Calculated properties

Compound & Case & Functional & Remark & net GPC (Rh, 100 °C) [atoms/nm²] & net GPC (Rh, 200 °C) [atoms/nm²] & net GPC (Rh, 300 °C) [atoms/nm²] & net GPC (Rh, 400 °C) [atoms/nm²] \\
\hline
three-reactant thermal ALD of rhodium on the Rh(100) facet, with a Rh(CH$_{2}$CHCH$_{2}$)$_{3}$ dose, then an O$_{2}$ dose, then a H$_{2}$ dose & doses: 10 Pa for 2 s then 100 Pa for 10 s then 100 Pa for 10 s, with 5 s purges & a mean-field microkinetic model on optB88-vdW//rev-vdW-DF2 (worse than guessing on published processes) & this model missed its lab check; the precursor already loosens a ligand as it lands; the model has no sink for the precursor's carbon, so any that stays limits growth; saturation is unsure, as dense layers rebuild the surface; self-limited growth & 1.4 & 1.5 & 1.5 & 1.5 \\